Simulation summary

Measurements on In0.2Ga0.8As (alloy, F-43m) find a band gap of 1.13 eV (film, 300 K, direct, epitaxial single crystal on (100) GaAs, n = 1e17 to 1e18 cm-3, electroreflectance). Within r2SCAN, the (100) surface plane of tetragonal ordered In₀.₂Ga₀.₈As (I-4m2) (8.1 Å film) is found to have a calculated direct band gap of 1.376 eV.
The (010) surface plane of triclinic ordered In₀.₅Ga₀.₅BAs₂ (P1) (9.2 Å film) was studied in HSE06, where its calculated direct band gap equals 1.239 eV.
A sheet of Sn3Pt2S10 (C2/m) (2 layers) was studied in HSE06+D3(BJ), where its calculated direct band gap equals 2.467 eV and its orientationally averaged effective hole mass (harmonic average) equals 1.314 mₑ.
Within HSE06, the (11-20) surface plane of rhombohedral ordered Ga₀.₂₅Al₀.₇₅P₀.₂₅Sb₀.₇₅ (R3m) (6.4 Å film) is found to have a calculated direct band gap of 0.738 eV.
The (100) surface plane of tetragonal AgCuAl₂Te₄ (I-42m) (6.1 Å film) was studied in N12, where its calculated direct band gap equals 0.918 eV.
Within PBEsol, the (100) surface plane of triclinic HgTl₄S₂ (P-1) (15.5 Å film) is found to have a calculated direct band gap of 1.146 eV.
The (001) surface plane of cubic SiN₂ (Pa-3) (6.7 Å film) was studied in r2SCAN, where its calculated direct band gap equals 3.765 eV.
Within N12-SX, the (10-10) surface plane of hexagonal YH₃O₃ (10.8 Å film) is found to have a calculated direct band gap of 5.388 eV.